Computed values

Task: estimate the r2SCAN result for the melilite-type Ca2ZnSi2O7(110) surface (outermost layer half a layer of Zn, subsurface 2 O, from the bulk band edges).
Answer: E_vac − E_CBM 1.73 eV

Task: estimate the r2SCAN result for the (11-1) surface of AgSCN (C2/c) (ending in S over AgC, from the bulk band edges).
Answer: E_vac − E_CBM 3.06 eV

Task: estimate the HSE06 result for the C8H40N4O16P4(010) surface (P2_1/c, no. 14) (outermost layer H, subsurface H, CH (out of CH3), O (out of PO), H (out of H2N), O, HN (out of H2N), P (out of PO), 2 H (out of CH3), CHO and O, from the bulk band edges).
Answer: E_vac − E_CBM -0.45 eV

Task: estimate the r2SCAN result for the Na5VO5(010) surface (Pbcm, no. 57) (outermost layer O, subsurface O and 3 Na, from the bulk band edges).
Answer: E_vac − E_CBM 2.12 eV

Q: What does HSE06 give for the Sr2BN2Cl(201) surface (Pnma, no. 62) (outermost layer Cl, subsurface Sr, from the bulk band edges)?
A: The E_vac − E_CBM is 0.34 eV.

Q: What does HSE06 give for the MgIn2TiO6(11-20) surface (R3, no. 146) (outermost layer 2 O, subsurface O, from the bulk band edges)?
A: The E_vac − E_CBM is 3.71 eV.

Q: What does r2SCAN give for the lacunar spinel AlMo4S8(311) surface (F-43m, no. 216) (outermost layer S, subsurface S, Al (out of AlMo) and 2 Mo, from the bulk band edges)?
A: The E_vac − E_CBM is 5.11 eV.

Q: What does r2SCAN give for the β-Li3TaO4(001) surface (outermost layer Li3TaO4, subsurface Li3TaO4, from the bulk band edges)?
A: The E_vac − E_CBM is 1.86 eV.

Q: What does r2SCAN give for the RbY3F10(100) surface (Fm-3m, no. 225) (outermost layer Y, subsurface half a layer of Rb and 4 F, from the bulk band edges)?
A: The E_vac − E_CBM is 0.09 eV.

Task: estimate the r2SCAN+U result for the Ba3Fe2WO9(10-10) surface (P6_3mc, no. 186) (outermost layer BaO (out of Ba2FeWO2), subsurface 2 O, BaFeWO (out of Ba2FeWO2) and 4 O, from the bulk band edges).
Answer: E_vac − E_CBM 1.90 eV

Q: What does r2SCAN+rVV10 give for the HgCdSeS(01-18) surface (R3m, no. 160) (outermost layer HgSe (out of HgCdSeS), subsurface HgCdSeS, from the bulk band edges)?
A: The E_vac − E_CBM is 5.61 eV.

Task: estimate the HSE06 result for the Cd4OS3(110) surface (Pmn2_1, no. 31) (outermost layer CdO, subsurface Cd, from the bulk band edges).
Answer: E_vac − E_CBM 4.56 eV

Task: estimate the r2SCAN result for the MoSb2O6(1-10) surface (P-1, no. 2) (outermost layer O, subsurface MoSb2, O and 2 O, from the bulk band edges).
Answer: E_vac − E_CBM 4.78 eV

Task: estimate the HSE06 result for the (110) surface of IrAs3 (Im-3) (ending in 2 As over Ir2As2, from the bulk band edges).
Answer: E_vac − E_CBM 3.95 eV

Task: estimate the HSE06 result for the Ba5B4O10F2(100) surface (C2/c, no. 15) (outermost layer half a layer of Ba, subsurface O, from the bulk band edges).
Answer: E_vac − E_CBM -2.00 eV

Task: estimate the HSE06 result for the BiCuO2(11-2) surface (P2_1/m, no. 11) (outermost layer BiO, subsurface CuO, from the bulk band edges).
Answer: E_vac − E_CBM 3.29 eV

Task: estimate the r2SCAN+rVV10 result for the (100) surface of C4H4BrCsN2O3 (P21/c) (ending in H over H and O, from the bulk band edges).
Answer: E_vac − E_CBM 2.33 eV

Q: What does HSE06 give for the Ag2BeSnS4(103) surface (I-42m, no. 121) (outermost layer Ag, subsurface S, from the bulk band edges)?
A: The E_vac − E_CBM is 4.57 eV.

Task: estimate the HSE06 result for the Ag(AsF6)2(2-10) surface (P-1, no. 2) (outermost layer 2 F (out of Ag(AsF6)2), subsurface AgAs2F10 (out of Ag(AsF6)2) and Ag(AsF6)2, from the bulk band edges).
Answer: E_vac − E_CBM 8.32 eV

Q: What does HSE06 give for the gamma-TeO2(011) surface (outermost layer Te, subsurface 2 O, from the bulk band edges)?
A: The E_vac − E_CBM is 2.73 eV.

Q: What does HSE06 give for the Ag2In2TeSe3(110) surface (C2, no. 5) (outermost layer Ag, subsurface Se, from the bulk band edges)?
A: The E_vac − E_CBM is 4.93 eV.

Q: What does HSE06 give for the (001) surface of FeSeS (Pmn21) (ending in S over Fe, from the bulk band edges)?
A: The E_vac − E_CBM is 4.66 eV.

Task: estimate the r2SCAN+rVV10 result for the (100) surface of ZnBeTe2 (Pmn21) (ending in ZnBeTe2 over ZnBeTe2, from the bulk band edges).
Answer: E_vac − E_CBM 3.04 eV

Q: What does r2SCAN give for the AgInS2(11-20) surface (R-3m, no. 166) (outermost layer AgInS2, subsurface AgInS2, from the bulk band edges)?
A: The E_vac − E_CBM is 5.25 eV.